We ran r2SCAN+rVV10 on SnAs₃ (R3̄m) and found that its modulus of elasticity in shear is 27 GPa and its Young's modulus (Y) is 67 GPa.
We ran r2SCAN on PbZrO3 (Pbam) and found that its modulus of elasticity in shear is 69 GPa and its Young's modulus (Y) is 176 GPa.
We ran r2SCAN on orthorhombic La₂CoO₄ and found that its modulus of elasticity in shear is 61 GPa and its Young's modulus (Y) is 160 GPa.
We ran r2SCAN on Ca7FePt24O48 (Cmmm) and found that its modulus of elasticity in shear is 73 GPa and its Young's modulus (Y) is 197 GPa.
We ran r2SCAN on ZnIn2O4 (P4122) and found that its modulus of elasticity in shear is 50 GPa and its Young's modulus (Y) is 136 GPa.
When BaYFe₂O₅ (Pmma) is calculated with r2SCAN+U, the modulus of elasticity in shear is 62 GPa and the Young's modulus (Y) is 163 GPa.
We ran r2SCAN on alpha-Zn2P2O7 (C2/c) and found that its modulus of elasticity in shear is 52 GPa and its Young's modulus (Y) is 134 GPa.
We ran PBEsol on calcite-type GaBO₃ (R3̄c) and found that its modulus of elasticity in shear is 108 GPa and its Young's modulus (Y) is 274 GPa.
When LuPdGa (Pnma) is calculated with r2SCAN, the modulus of elasticity in shear is 31 GPa and the Young's modulus (Y) is 84 GPa.
When Y₂AuSe (Cmcm) is calculated with r2SCAN, the modulus of elasticity in shear is 39 GPa and the Young's modulus (Y) is 101 GPa.
When SmTiO₃Cl (C2/m) is calculated with r2SCAN, the modulus of elasticity in shear is 41 GPa and the Young's modulus (Y) is 108 GPa.
We ran r2SCAN on Mg₂Pt₂Ga (Immm) and found that its modulus of elasticity in shear is 49 GPa and its Young's modulus (Y) is 130 GPa.